DFT results

Calculations on a (100)-oriented Ba2S4Sn surface (space group Ama2, no. 40) (terminated by half a layer of Ba over S) with r2SCAN+rVV10 yield a surface energy of 0.54 J/m2.
With r²SCAN, we obtain for a (010)-oriented MgO4Ru surface (space group P2/c, no. 13) (terminated by 4 O over 2 Ru) a surface energy of 0.78 J/m2.
Calculations on the (0001) surface of NbS2 (space group R-3m) (ending in S over Nb) with r2SCAN+rVV10 yield a surface energy of 0.19 J/m2.
Calculations on a (001)-oriented GeNa2O5Ti surface (space group P4/nmm, no. 129) (terminated by half a layer of Na over O) with r²SCAN yield a surface energy of 0.71 J/m2.
Calculations on the (11-1) surface of Al2Ge2O7 (space group C2/c) (ending in 2 O over AlO) with r²SCAN yield a surface energy of 1.19 J/m2.
Calculations on a (11-1)-oriented lanthanum scandium borate surface (space group C2/c, no. 15) (terminated by 3 O over ScO) with r²SCAN yield a surface energy of 0.89 J/m2.
Calculations on a (100)-oriented BPd2 surface (space group Pnnm, no. 58) (terminated by half a layer of Pd over B, 2 Pd and B) with r²SCAN yield a surface energy of 1.87 J/m2.
Calculations on a (001)-oriented Ba2PSbZn surface (space group P21/m, no. 11) (terminated by Ba over Sb) with r2SCAN+rVV10 yield a surface energy of 0.58 J/m2.
Calculations on a (100)-oriented P2PrRh2 surface (space group P4/nmm, no. 129) (terminated by P2PrRh2 over P2PrRh2) with r²SCAN yield a surface energy of 1.10 J/m2.
Calculations on a (0001)-oriented Nb2O9Sr4 surface (space group P63/m, no. 176) (terminated by half a layer of Sr over 3 O) with r²SCAN yield a surface energy of 0.80 J/m2.
With r²SCAN, we obtain for a (100)-oriented gallium vanadate surface (space group C2/m, no. 12) (terminated by O over V) a surface energy of 0.77 J/m2.
Calculations on a (010)-oriented Ga4LuNi surface (space group Cmcm, no. 63) (terminated by half a layer of Ga over Ga) with r²SCAN yield a surface energy of 1.20 J/m2.
With r²SCAN, we obtain for the (0001) surface of Sc9Ga3O2 (space group P-3m1) (ending in Sc3Ga over O) a surface energy of 1.33 J/m2.
With r²SCAN, we obtain for a (100)-oriented eta-carbide-type Cu3OTi3 surface (terminated by half a layer of Cu2O2 over 2 Cu) a surface energy of 2.07 J/m2.
With r²SCAN, we obtain for a (0001)-oriented beta-molybdenum disilicide surface (terminated by MoSi2 over MoSi2) a surface energy of 2.11 J/m2.
With r²SCAN, we obtain for a (10-10)-oriented Nb10Si7 surface (space group P-31m, no. 162) (terminated by 2 Si over 2 Nb) a surface energy of 2.27 J/m2.